DFT results

Calculations on ZrIrCu in Cmcm (under an applied pressure of 10 GPa) with HSE (remark: without LO-TO splitting) yield an ω_max(Γ) of 256 1/cm.